{"compound": "c-BN", "system": "substitutional Fe on the B site, charge -1, spin 2, about D2d symmetry, nucleus: N with 4 B at 1.54 to 1.57 Å, 3.98 Å from the atom with the most spin, mean of 4 alike", "method": "DD-PBE0 on HSE06 geometries", "¹⁴N isotropic hyperfine coupling constant [MHz]": 1.04, "¹⁴N anisotropic hyperfine constant b (A∥ = a + 2b) [MHz]": 0.18, "¹⁴N nuclear quadrupole coupling constant [MHz]": -0.47, "Voronoi spin population of the atom [electrons]": 0.008}
{"compound": "wurtzite AlN", "system": "Al vacancy defect paired with substitutional Mg on the Al site, charge 0, spin 1, about Cs symmetry, nucleus: N with 2 Al at 1.85 Å and 1 Mg at 2.02 Å, 3.5 Å from the atom with the most spin", "method": "r2SCAN on HSE06 geometries", "remark": "the ground state is unsure; may be spin-contaminated; in a test radical the isotropic part was over 25% off the all-electron value", "¹⁴N isotropic hyperfine coupling constant [MHz]": -19.9, "¹⁴N anisotropic hyperfine constant b (A∥ = a + 2b) [MHz]": -17.4}
{"compound": "wurtzite GaN", "system": "substitutional Mn on the Ga site paired with substitutional Li on the Ga site, charge 0, spin 1, about Cs symmetry, nucleus: N with 1 Mn at 1.71 Å, 2 Ga at 2.00 Å and 1 Li at 2.27 Å, 1.71 Å from the atom with the most spin", "method": "r2SCAN on HSE06 geometries", "remark": "in a test radical the isotropic part was over 25% off the all-electron value", "¹⁴N isotropic hyperfine coupling constant [MHz]": -1.36, "¹⁴N anisotropic hyperfine constant b (A∥ = a + 2b) [MHz]": -1.79}
{"compound": "β-Si3N4", "system": "substitutional Ge on the Si site paired with substitutional C on the Si site, charge -1, spin 1/2, about C1 symmetry, nucleus: N with 1 C at 1.44 Å and 2 Si at 1.75 to 1.76 Å, 1.44 Å from the atom with the most spin", "method": "DD-PBE0 on HSE06 geometries", "¹⁴N isotropic hyperfine coupling constant [MHz]": -3.69, "¹⁴N anisotropic hyperfine constant b (A∥ = a + 2b) [MHz]": 2.89, "¹⁴N nuclear quadrupole coupling constant [MHz]": -3.41, "Voronoi spin population of the atom [electrons]": 0.055}